formula  symmetry  case  functional  remark  result
Tl2ZrF6  P-3m1  +3% biaxial strain in the (0001) plane  r2SCAN  doubtful: two programs disagree under PBEsol  lattice constant c 4.673 Å
Hg2PCl2  C2/m  -  DD-RSH-CAM+SOC  -  calculated smallest direct gap 3.531 eV
Y2Ir2In  Immm  -1.5% biaxial strain in the (100) plane  r2SCAN  -  volume 21.2 Å³ per atom
SrCaMg4Al2Sn2  Amm2  -  LDA  -  density of states within about 0.2 eV of the Fermi level 0.284 states/eV per atom
Cu2ZnSiS2Se2  Fmm2  -  HSE06  -  lowest optical phonon at the zone centre (negative if imaginary) 72.14 cm⁻¹
Cs2SnH6  P-3m1  -  HSE06  -  bulk modulus 13 GPa
La2CuBiS5  Ima2  -  HSE06  -  volume 21.8 Å³ per atom
AuAlS2  C2/c  -  WC  doubtful: it includes the strain energy of another functional's geometry  formation energy -0.72 eV per atom